{"compound": "Hf2AlO", "space_group": "P63/mmc", "method": "DFT (r2SCAN)", "bulk resistivity at room temperature [uOhm cm]": 50.3}
{"compound": "LiAgGa2Se4", "space_group": "I-4", "method": "MACE-MPA-0 (machine-learned potential)", "elastic modulus C44 [GPa]": 23.70, "Poisson's ratio (Voigt–Reuss–Hill average)": 0.310, "longitudinal acoustic velocity (polycrystalline average) [km/s]": 3.567, "transverse wave speed cT in a polycrystalline solid [km/s]": 1.871, "Debye temperature from elastic constants [K]": 213.0}
{"compound": "antiperovskite Co3InN", "method": "DFT (LDA)", "remark": "doubtful: it includes the strain energy of another functional's geometry", "enthalpy of formation [eV per atom]": -0.23}
{"compound": "TiRh2Ge2", "space_group": "I4/mmm", "method": "DFT (PBEsol)", "elastic modulus C33 [GPa]": 297.3, "elastic modulus C44 [GPa]": 17.71, "Poisson's ratio (Voigt–Reuss–Hill average)": 0.390, "longitudinal acoustic velocity (polycrystalline average) [km/s]": 5.179, "transverse wave speed cT in a polycrystalline solid [km/s]": 2.201, "Debye temperature from elastic constants [K]": 296.1}
{"compound": "GaInAsBi", "space_group": "P3m1", "method": "LAK", "density of electronic states g(E) within roughly 0.4 eV on either side of the Fermi level [states/eV per atom]": 0.069}
{"compound": "La2InCuSi2", "space_group": "P-6m2", "method": "DFT (PBEsol)", "enthalpy of formation [eV per atom]": -0.56}
{"compound": "LaRhAs", "space_group": "I41md", "system": "-2.25% biaxial strain parallel to (001)", "method": "DFT (r2SCAN)", "lowest zone-center optical phonon frequency (negative if imaginary) [cm-1]": 70.67}
{"compound": "Ga2Se2Te", "space_group": "I41md", "system": "+4.5% biaxial strain parallel to (100)", "method": "DFT (r2SCAN)", "lowest zone-center optical phonon frequency (negative if imaginary) [cm-1]": 38.46, "average electronic part of the relative permittivity": 5.941, "long-wavelength index of refraction (isotropic average)": 2.437}
{"compound": "CsCuC2", "space_group": "P4/mmm", "method": "SevenNet-l3i5 (machine-learned potential)", "Voigt–Reuss–Hill shear modulus [GPa]": 16.43, "VRH Young's modulus [GPa]": 41.79, "elastic modulus C11 [GPa]": 35.38, "elastic modulus C12 [GPa]": 16.89, "elastic modulus C13 [GPa]": -1.26, "elastic modulus C33 [GPa]": 239.5}
{"compound": "Ta3NbV2N6", "space_group": "P-6", "method": "DFT (r2SCAN)", "unit cell dimension a [Å]": 5.107, "cell parameter along the c axis [Å]": 5.671, "calculated density [g/cm³]": 10.65, "mean nearest-neighbor separation [Å]": 2.048}
{"compound": "Ru3Rh2Ag", "space_group": "P3m1", "method": "optB88-vdW", "enthalpy of formation [eV per atom]": 0.15}
{"compound": "CaMg2Se3", "space_group": "Immm", "method": "vdW-DF2", "volume [Å³ per atom]": 24.3}